Calculated properties

ordered Sn0.125Ge0.625Si0.25 (P3m1, #156), Va_Sn^{0}, 32-atom supercell by GFN1-xTB (tight binding) => density of states within about 0.4 eV of the Fermi level 0.305 states/eV per atom
BaMn2O6Sr (P-6m2, #187) by DFT-HSE06 (remark: not the ground state) => calculated band gap 2.7 eV
ordered Hf0.5Ti0.5Se2 (P-3m1, #164), Va_Ti^{0}, 24-atom supercell, elemental reference states by PBE+D3(BJ) => formation energy 5.8 eV
pyrochroite H2MnO2, atomically thin sheet, 3-layer slab by DFT (LDA) (remark: not the ground state) => electron affinity 1.9 eV
Ga2Al2As3Sb (R3m), neutral Al-on-Ga antisite (next to 4 As), 32-atom cell, from the pure elements by PW91 (remark: doubtful: it includes the strain energy of another functional's geometry) => formation energy -0.3 eV
FeNiTe2 (P-3m1), (11-20) surface, 3.9 Å film by PBE+rVV10L (remark: doubtful) => work function 4.3 eV
Ga5InS3Se3, atomically thin sheet by RPBE (remark: doubtful) => electron affinity 4.0 eV
calcium boride (Pm-3m, #221), (110)-oriented surface, 8.8 Å thick layer by DFT (LDA) => work function 5.4 eV [measured: CaB6 (Pm-3m): work function = 2.9 eV (effective Richardson value, thermionic emission)]
CdMg3O6Zn2 (P3m1, #156) by PBE0@PBE => calculated widest gap near the Fermi level 2.712 eV, calculated gap between filled and empty levels 2.712 eV
ordered Sc0.5Al0.5N (P4/mmm, #123), (110)-oriented surface, 8.6 Å thick layer by DFT-r2SCAN => ionization potential 3.7 eV
GeSSe (P3m1, #156) by DFT (LDA) (remark: without LO-TO splitting) => highest zone-center phonon frequency 354 cm⁻¹
MgZnO2 (P-4m2), neutral O vacancy, 32-atom cell, from the pure elements by SevenNet-l3i5 (machine-learned potential) => formation energy 5.1 eV
Al2As2Ga2NP (Pm, #6) by DFT-PBE => density 4.112 g/cm³, mean distance to the nearest neighbour 2.201 Å, lattice constant a 6.575 Å, lattice constant b 3.831 Å, lattice constant c 6.599 Å, β of the conventional cell 109.4 °
CdI2-type tin(IV) selenide, atomically thin sheet, 4-layer slab by PBEsol+D3(BJ) => cleavage energy 0.7 J/m²
AlAs2Bi2Ga2In (Pm, #6) by DFT-PBEsol (remark: doubtful) => shear modulus (Hill average) 24.66 GPa, Young's modulus (Hill average) 63.64 GPa, Poisson's ratio (Hill average) 0.290, longitudinal speed of sound in a polycrystal 3.667 km/s, transverse speed of sound in a polycrystal 1.993 km/s, elastic Debye temperature 217.0 K
PtBiTe (P213), neutral Bi-on-Pt antisite, 24-atom cell, from the pure elements by PET-OMAD-S (machine-learned potential) => formation energy 2.2 eV